r²SCAN gives rhombohedral Ag2Au3F6 in R-3c a states at Fermi level with spin-orbit coupling of 0.42 per eV per atom.
r²SCAN predicts that rhombohedral Ba2CaBiO6 in R-3 has a states at Fermi level with spin-orbit coupling of 0.60 per eV per atom.
r²SCAN gives tetragonal V7Pt in I4/mmm a states at Fermi level with spin-orbit coupling of 0.64 per eV per atom and a cohesive energy with spin-orbit coupling of 4.97 eV/atom.
r²SCAN predicts that monoclinic K2Pu3O6 in C2/m has a states at Fermi level with spin-orbit coupling of 0.49 per eV per atom.
r2SCAN+rVV10 predicts that monoclinic Er2ScIn3Te6 in C2/m has a states at Fermi level with spin-orbit coupling of 0.06 per eV per atom.
r²SCAN predicts that Ba3Au2Zn in Pnma has a states at Fermi level with spin-orbit coupling of 0.68 per eV per atom.
r²SCAN predicts that Sc6FeSn2 in P-62m has a states at Fermi level with spin-orbit coupling of 0.28 per eV per atom.
r²SCAN gives hexagonal TaFe3B2 in P6/mmm a states at Fermi level with spin-orbit coupling of 0.46 per eV per atom and a cohesive energy with spin-orbit coupling of 5.79 eV/atom.
r²SCAN predicts that WSb2S in C2/m has a states at Fermi level with spin-orbit coupling of 0.16 per eV per atom.
r²SCAN predicts that trigonal SrYPt2Zn2 in P-3m1 has a states at Fermi level with spin-orbit coupling of 0.62 per eV per atom.
r²SCAN gives Ni5Sb in Cmme a states at Fermi level with spin-orbit coupling of 1.10 per eV per atom.
r²SCAN gives tetragonal LaMgIrGe2 in I-4m2 a states at Fermi level with spin-orbit coupling of 0.43 per eV per atom.
r²SCAN gives Ta2NbAu in P4/mmm a states at Fermi level with spin-orbit coupling of 0.83 per eV per atom.
r²SCAN gives orthorhombic TaNbMo in Fmm2 a states at Fermi level with spin-orbit coupling of 0.87 per eV per atom.
r²SCAN predicts that orthorhombic Mo2IrPd in Pmm2 has a states at Fermi level with spin-orbit coupling of 0.64 per eV per atom.
r²SCAN gives tetragonal CrNi14Sb in P4/mmm a states at Fermi level with spin-orbit coupling of 1.20 per eV per atom.